etch reaction of Si(SiH3)2(OH)-SiH3 with NH4⁺/F⁻ (silicon cluster model, Si-Si bond breaking, aqueous), 3 more waters included explicitly, 1 mol dm⁻³ etchant with its components already associated, proceeds associatively; ωB97M-V/SMD//B3LYP-D4 (remark: this method missed its lab check); Gibbs energy of the reactant complex relative to the separated reactants (25 °C): 19.6 kJ/mol; Gibbs energy of the first transition state relative to the separated reactants (Si-F forms, 25 °C): 47.8 kJ/mol; Gibbs energy of the first intermediate relative to the separated reactants (adduct, 25 °C): 34.8 kJ/mol; Gibbs energy of the second intermediate relative to the separated reactants (with the bond broken and a new group on the center, 25 °C): 63.7 kJ/mol; Gibbs energy of the product complex relative to the separated reactants (25 °C): -64.4 kJ/mol
aqueous cleavage of the Si-H bond of Si-H at a corner of a ten-atom cage cut from silicon and capped with H, as on a (111) face (a cluster model of silicon) by OH⁻, 3 additional explicit water molecules, 1 M etchant, associative mechanism; PBE0-D3(BJ)/SMD//B3LYP-D4 (remark: this method missed its lab check); Gibbs energy of the reactant complex relative to the separated reactants (25 °C): 30.3 kJ/mol; Gibbs energy of the first transition state relative to the separated reactants (Si-O forms, 25 °C): 65.0 kJ/mol; Gibbs energy of the intermediate relative to the separated reactants (adduct, 25 °C): 35.3 kJ/mol; Gibbs energy of the second transition state relative to the separated reactants (Si-H breaks and 2 H transfers, 25 °C): 93.0 kJ/mol; Gibbs energy of the product complex relative to the separated reactants (25 °C): -48.6 kJ/mol
the aqueous cleavage of the Sb-O bond of Sb(OH)2-OSb(OH)2 (a cluster model of the native oxide of a III-V compound of Sb) by HCl, 3 further explicit waters, etchant at 1 mol/L, its parts already together, associative path; PBE0-D3(BJ)/SMD//B3LYP-D4 (remark: this method missed its lab check); Gibbs energy of the reactant complex relative to the separated reactants (25 °C): -4.4 kJ/mol; Gibbs energy of the first intermediate relative to the separated reactants (adduct, 25 °C): 2.1 kJ/mol; Gibbs energy of the second transition state relative to the separated reactants (H transfer, 25 °C): 3.7 kJ/mol; Gibbs energy of the second intermediate relative to the separated reactants (adduct, 25 °C): -13.3 kJ/mol; Gibbs energy of the product complex relative to the separated reactants (25 °C): -8.4 kJ/mol
Ge–Ge bond cleavage by water in the Ge cluster model GeH(GeH3)2-GeH3 in the aqueous phase, direct mechanism in pure water, no adduct, 3 extra explicit H2O; r²SCAN-D4/SMD//B3LYP-D4 (remark: this method missed its lab check); Gibbs energy of the reactant complex relative to the separated reactants (25 °C): 17.6 kJ/mol; Gibbs energy of the first intermediate relative to the separated reactants (with the bond broken and a new group on the center, 25 °C): 157.4 kJ/mol; Gibbs energy of the second intermediate relative to the separated reactants (with the bond broken and a new group on the center, 25 °C): 153.1 kJ/mol; Gibbs energy of the product complex relative to the separated reactants (25 °C): 44.4 kJ/mol
hydrolysis of the Si–Cl bond of SiH3-Cl in water, associative reaction in pure water with 3 more waters included explicitly; r²SCAN-D4/SMD//B3LYP-D4 (remark: this method missed its lab check); Gibbs energy of the reactant complex relative to the separated reactants (25 °C): 19.2 kJ/mol; Gibbs energy of the intermediate relative to the separated reactants (adduct, 25 °C): 12.8 kJ/mol; Gibbs energy of the second transition state relative to the separated reactants (Si-Cl breaks and H transfer, 25 °C): 13.7 kJ/mol; Gibbs energy of the product complex relative to the separated reactants (25 °C): -13.9 kJ/mol
wet-chemical Si-H bond oxidation by aqueous H2O2 in a Si(GeH3)(SiH3)(OH)-H cluster representing SiGe, stepwise oxidation mechanism, 3 additional explicit waters, etchant concentration 1 mol/L; r²SCAN-D4/SMD//B3LYP-D4 (remark: this method missed its lab check); Gibbs energy of the reactant complex relative to the separated reactants (25 °C): 16.6 kJ/mol; Gibbs energy of the intermediate relative to the separated reactants (adduct, 25 °C): 60.6 kJ/mol; Gibbs energy of the second transition state relative to the separated reactants (H-O forms, Si-H breaks, O-O breaks and H transfer, 25 °C): 70.3 kJ/mol; Gibbs energy of the product complex relative to the separated reactants (25 °C): -421.6 kJ/mol
the aqueous cleavage of the Ge-Ge bond of Ge(GeH3)3-GeH3 (a cluster model of germanium) by HF2⁻, 3 further explicit waters, etchant at 1 mol/L, direct path with no adduct; PBE0-D3(BJ)/SMD//B3LYP-D4 (remark: this method missed its lab check); Gibbs energy of the reactant complex relative to the separated reactants (25 °C): 29.4 kJ/mol; Gibbs energy of the intermediate relative to the separated reactants (with the bond broken and a new group on the center, 25 °C): 162.7 kJ/mol; Gibbs energy of the second transition state relative to the separated reactants (2 H transfers, 25 °C): 175.8 kJ/mol; Gibbs energy of the product complex relative to the separated reactants (25 °C): 70.3 kJ/mol
HF-induced Ta–N bond rupture in the oxidized tantalum nitride surface model TaO(OH)2-NHTaO(OH)2 under aqueous conditions, with 3 extra explicit water molecules and 1 M etchant, route where the new group first attaches to the metal; ωB97M-V/SMD//B3LYP-D4 (remark: this method missed its lab check; includes the metal's uptake of water; the metal may hold too few waters; forms with a further bridge, which can be much lower, were left out); Gibbs energy of the reactant complex relative to the separated reactants (25 °C): -91.7 kJ/mol; Gibbs energy of the first transition state relative to the separated reactants (Ta-F forms and H transfer, 25 °C): 24.7 kJ/mol; Gibbs energy of the intermediate relative to the separated reactants (with the bond whole and a new group other than water on the metal, 25 °C): -83.4 kJ/mol; Gibbs energy of the second transition state relative to the separated reactants (Ta-N breaks, 25 °C): 54.8 kJ/mol; Gibbs energy of the product complex relative to the separated reactants (25 °C): -187.3 kJ/mol
the aqueous cleavage of the Si-Si bond of SiH3-SiH3 (a cluster model of silicon) by acid hydrolysis with H3O⁺, 3 further explicit waters, etchant at 1 mol/L, direct path with no adduct; ωB97M-V/SMD//B3LYP-D4 (remark: this method missed its lab check; probably too high, as the hydronium must stay beside the bond); Gibbs energy of the reactant complex relative to the separated reactants (25 °C): 33.0 kJ/mol; Gibbs energy of the transition state relative to the separated reactants (Si-O forms, Si-Si breaks and 2 H transfers, 25 °C): 172.5 kJ/mol; Gibbs energy of the product complex relative to the separated reactants (25 °C): -32.0 kJ/mol
the aqueous cleavage of the Al-N bond of Al(OH)2(H2O)-NHAl(OH)2(H2O) (a cluster model of AlN) by Cl⁻, 3 further explicit waters, etchant at 1 mol/L, a path on which the metal first binds the new group; ωB97M-V/SMD//B3LYP-D4 (remark: this method missed its lab check; includes the metal's uptake of water; the metal may hold too few waters; forms with a further bridge, which can be much lower, were left out); Gibbs energy of the reactant complex relative to the separated reactants (25 °C): 0.7 kJ/mol; Gibbs energy of the intermediate relative to the separated reactants (with the bond whole and a new group other than water on the metal, 25 °C): 12.0 kJ/mol; Gibbs energy of the second transition state relative to the separated reactants (Al-N breaks, 25 °C): 53.3 kJ/mol; Gibbs energy of the product complex relative to the separated reactants (25 °C): -21.6 kJ/mol
Si–N bond-breaking reaction between OH⁻ and a cluster mimicking silicon nitride (Si(NH2)(OH)2-NH2) under aqueous conditions, 3 additional explicit water molecules, 1 M etchant, associative mechanism; ωB97M-V/C-PCM//B3LYP-D4 (remark: this method missed its lab check); Gibbs energy of the reactant complex relative to the separated reactants (25 °C): 4.3 kJ/mol; Gibbs energy of the first transition state relative to the separated reactants (Si-O forms and H transfer, 25 °C): 48.7 kJ/mol; Gibbs energy of the first intermediate relative to the separated reactants (adduct, 25 °C): 27.1 kJ/mol; Gibbs energy of the second transition state relative to the separated reactants (H transfer, 25 °C): 37.4 kJ/mol; Gibbs energy of the second intermediate relative to the separated reactants (adduct, 25 °C): 11.8 kJ/mol; Gibbs energy of the third transition state relative to the separated reactants (H transfer, 25 °C): 25.8 kJ/mol
the aqueous cleavage of the In-Sb bond of InCl2(H2O)-SbH2 (a cluster model of InSb) by OH⁻, 3 further explicit waters, etchant at 1 mol/L, hydrolysis; PBE0-D3(BJ)/SMD//B3LYP-D4 (remark: this method missed its lab check; includes the metal's uptake of water; the metal may hold too few waters); Gibbs energy of the reactant complex relative to the separated reactants (25 °C): -36.7 kJ/mol; Gibbs energy of the intermediate relative to the separated reactants (with the bond broken and no new group other than water on the metal, 25 °C): 76.1 kJ/mol; Gibbs energy of the second transition state relative to the separated reactants (H transfer, 25 °C): 91.1 kJ/mol; Gibbs energy of the product complex relative to the separated reactants (25 °C): 36.0 kJ/mol
F⁻-mediated splitting of Si(OH)3-OSi(OH)3 (SiO2 model cluster) at its Si–O bond under aqueous conditions, 6 additional explicit water molecules, 1 M etchant, associative mechanism; ωB97M-V/C-PCM//B3LYP-D4 (remark: this method missed its lab check); Gibbs energy of the reactant complex relative to the separated reactants (25 °C): -26.6 kJ/mol; Gibbs energy of the first transition state relative to the separated reactants (Si-F forms, 25 °C): 11.5 kJ/mol; Gibbs energy of the intermediate relative to the separated reactants (adduct, 25 °C): 4.6 kJ/mol; Gibbs energy of the second transition state relative to the separated reactants (Si-O breaks, 25 °C): 34.7 kJ/mol; Gibbs energy of the product complex relative to the separated reactants (25 °C): 0.5 kJ/mol
Hf(OH)3-OSi(OH)3 + OH⁻ reaction in water (Hf–O bond breaking, Hf silicate cluster model), reactants plus 3 explicit H2O, etchant conc. 1 M, hydrolysis route; LC-ωPBE-D3(BJ)/SMD//B3LYP-D4 (remark: this method missed its lab check; includes the metal's uptake of water; the metal may hold too few waters; forms with a further bridge, which can be much lower, were left out); Gibbs energy of the reactant complex relative to the separated reactants (25 °C): -78.0 kJ/mol; Gibbs energy of the transition state relative to the separated reactants (Hf-O breaks, 25 °C): -25.4 kJ/mol; Gibbs energy of the product complex relative to the separated reactants (25 °C): -61.4 kJ/mol
the aqueous oxidation of the Ge-Si bond of Ge(SiH3)(OH)2-SiH3 (a cluster model of SiGe) by peracetic acid with HF, 3 further explicit waters, etchant at 1 mol/L, its parts already together, multistep oxidation; PBE0-D3(BJ)/SMD//B3LYP-D4 (remark: this method missed its lab check); Gibbs energy of the reactant complex relative to the separated reactants (25 °C): 16.1 kJ/mol; Gibbs energy of the first transition state relative to the separated reactants (Si-O forms, 25 °C): 76.1 kJ/mol; Gibbs energy of the intermediate relative to the separated reactants (with the bond whole, 25 °C): 62.2 kJ/mol; Gibbs energy of the second transition state relative to the separated reactants (Ge-O forms, Ge-Si breaks, O-O breaks and H transfer, 25 °C): 65.1 kJ/mol; Gibbs energy of the product complex relative to the separated reactants (25 °C): -431.5 kJ/mol
NH3-aided aqueous reaction of water with the SiO2 model cluster Si(OSiH3)F2-OSiH3 that breaks the Si–O bond, 3 additional explicit water molecules, 1 M etchant, associative mechanism; PBE0-D3(BJ)/SMD//B3LYP-D4 (remark: this method missed its lab check); Gibbs energy of the reactant complex relative to the separated reactants (25 °C): 33.3 kJ/mol; Gibbs energy of the first transition state relative to the separated reactants (Si-O forms and H transfer, 25 °C): 41.7 kJ/mol; Gibbs energy of the intermediate relative to the separated reactants (adduct, 25 °C): -11.8 kJ/mol; Gibbs energy of the second transition state relative to the separated reactants (Si-O breaks, 25 °C): 42.7 kJ/mol; Gibbs energy of the product complex relative to the separated reactants (25 °C): -5.7 kJ/mol
hydrolysis of the Ge–N bond by liquid water in the Ge(OH)3-NH2 cluster model of an oxidized germanium nitride surface, associative reaction in pure water with 3 more waters included explicitly; LC-ωPBE-D3(BJ)/SMD//B3LYP-D4 (remark: this method missed its lab check); Gibbs energy of the reactant complex relative to the separated reactants (25 °C): 11.6 kJ/mol; Gibbs energy of the first transition state relative to the separated reactants (Ge-O forms and 2 H transfers, 25 °C): 45.5 kJ/mol; Gibbs energy of the intermediate relative to the separated reactants (adduct, 25 °C): -12.8 kJ/mol; Gibbs energy of the second transition state relative to the separated reactants (Ge-N breaks, 25 °C): 9.7 kJ/mol; Gibbs energy of the product complex relative to the separated reactants (25 °C): -11.6 kJ/mol
Si-Si bond-breaking attack of OH⁻(aq) on the Si(OH)3-SiH3 cluster model of silicon, 1 further explicit water, etchant at 1 mol/L, associative path; LC-ωPBE-D3(BJ)/SMD//B3LYP-D4 (remark: this method missed its lab check; with so few waters the separated reactants lie too high, so the etchant seems too reactive); Gibbs energy of the reactant complex relative to the separated reactants (25 °C): -24.7 kJ/mol; Gibbs energy of the first transition state relative to the separated reactants (Si-O forms and H transfer, 25 °C): 22.3 kJ/mol; Gibbs energy of the first intermediate relative to the separated reactants (adduct, 25 °C): -11.8 kJ/mol; Gibbs energy of the second transition state relative to the separated reactants (Si-Si breaks, 25 °C): -0.3 kJ/mol; Gibbs energy of the second intermediate relative to the separated reactants (with the bond broken and a new group on the center, 25 °C): -33.9 kJ/mol; Gibbs energy of the third transition state relative to the separated reactants (H transfer, 25 °C): -22.5 kJ/mol
aqueous Si(OH)2F-OSi(OH)3 + H2SO4 reaction (Si–O cleavage, SiO2 cluster model), 3 more waters included explicitly, 1 mol dm⁻³ etchant with its components already associated, proceeds associatively; r²SCAN-D4/SMD//B3LYP-D4 (remark: this method missed its lab check); Gibbs energy of the reactant complex relative to the separated reactants (25 °C): 0.8 kJ/mol; Gibbs energy of the first intermediate relative to the separated reactants (adduct, 25 °C): 41.5 kJ/mol; Gibbs energy of the second transition state relative to the separated reactants (H transfer, 25 °C): 64.2 kJ/mol; Gibbs energy of the second intermediate relative to the separated reactants (adduct, 25 °C): 66.7 kJ/mol; Gibbs energy of the third transition state relative to the separated reactants (Si-O breaks, 25 °C): 67.8 kJ/mol; Gibbs energy of the product complex relative to the separated reactants (25 °C): 34.4 kJ/mol
aqueous oxidation of the Si-Si bond of SiH(SiH3)2-SiH3 (a cluster model of silicon) by H2O2 with F⁻, 3 additional explicit water molecules, 1 M preassociated etchant, stepwise oxidation; r²SCAN-D4/SMD//B3LYP-D4 (remark: this method missed its lab check); Gibbs energy of the reactant complex relative to the separated reactants (25 °C): 22.8 kJ/mol; Gibbs energy of the intermediate relative to the separated reactants (with the bond whole, 25 °C): 65.1 kJ/mol; Gibbs energy of the second transition state relative to the separated reactants (Si-O forms, Si-Si breaks, O-O breaks and H transfer, 25 °C): 62.8 kJ/mol; Gibbs energy of the product complex relative to the separated reactants (25 °C): -448.4 kJ/mol
H3PO4-assisted hydrolysis of the Si–N bond in the silicon nitride cluster model Si(NH2)3-NHSi(NH2)3 in aqueous solution, 3 additional explicit water molecules, 1 M etchant, associative mechanism; ωB97M-V/C-PCM//B3LYP-D4 (remark: this method missed its lab check); Gibbs energy of the reactant complex relative to the separated reactants (25 °C): -15.5 kJ/mol; Gibbs energy of the first transition state relative to the separated reactants (Si-O forms, 25 °C): 20.1 kJ/mol; Gibbs energy of the first intermediate relative to the separated reactants (adduct, 25 °C): -2.2 kJ/mol; Gibbs energy of the second intermediate relative to the separated reactants (adduct, 25 °C): -21.6 kJ/mol; Gibbs energy of the third transition state relative to the separated reactants (H transfer, 25 °C): 3.1 kJ/mol; Gibbs energy of the third intermediate relative to the separated reactants (adduct, 25 °C): -40.1 kJ/mol
cleavage of the Si–N bond by aqueous HF2⁻ in the Si(CH3)(OH)2-NHSiH3 cluster model of SiCN, 3 additional explicit water molecules, 1 M etchant, associative mechanism; PBE0-D3(BJ)/SMD//B3LYP-D4 (remark: this method missed its lab check); Gibbs energy of the reactant complex relative to the separated reactants (25 °C): 11.9 kJ/mol; Gibbs energy of the first transition state relative to the separated reactants (Si-F forms, 25 °C): 68.4 kJ/mol; Gibbs energy of the intermediate relative to the separated reactants (adduct, 25 °C): 18.1 kJ/mol; Gibbs energy of the product complex relative to the separated reactants (25 °C): -21.0 kJ/mol
aqueous InCl2(H2O)-SbH2 + H3PO4 reaction (In–Sb cleavage, InSb cluster model), with 3 extra explicit water molecules and 1 M etchant, route where the new group first attaches to the metal; r²SCAN-D4/SMD//B3LYP-D4 (remark: this method missed its lab check; includes the metal's uptake of water; the metal may hold too few waters); Gibbs energy of the reactant complex relative to the separated reactants (25 °C): 11.6 kJ/mol; Gibbs energy of the first transition state relative to the separated reactants (In-O forms, 25 °C): 16.1 kJ/mol; Gibbs energy of the first intermediate relative to the separated reactants (with the bond whole and a new group other than water on the metal, 25 °C): -15.1 kJ/mol; Gibbs energy of the second transition state relative to the separated reactants (2 H transfers, 25 °C): 83.9 kJ/mol; Gibbs energy of the second intermediate relative to the separated reactants (with the bond whole and a new group other than water on the metal, 25 °C): 32.3 kJ/mol; Gibbs energy of the third transition state relative to the separated reactants (In-Sb breaks, 25 °C): 44.4 kJ/mol
Si–N bond-breaking reaction between H2PO4⁻ and a cluster mimicking silicon nitride (Si(OH)3-N(SiH3)2) under aqueous conditions, 3 additional explicit water molecules, 1 M etchant, associative mechanism; ωB97M-V/C-PCM//B3LYP-D4 (remark: this method missed its lab check); Gibbs energy of the reactant complex relative to the separated reactants (25 °C): 1.9 kJ/mol; Gibbs energy of the first transition state relative to the separated reactants (Si-O forms, 25 °C): 31.6 kJ/mol; Gibbs energy of the first intermediate relative to the separated reactants (adduct, 25 °C): 29.5 kJ/mol; Gibbs energy of the second transition state relative to the separated reactants (H transfer, 25 °C): 63.3 kJ/mol; Gibbs energy of the second intermediate relative to the separated reactants (adduct, 25 °C): 19.7 kJ/mol; Gibbs energy of the third transition state relative to the separated reactants (Si-N breaks, 25 °C): 18.9 kJ/mol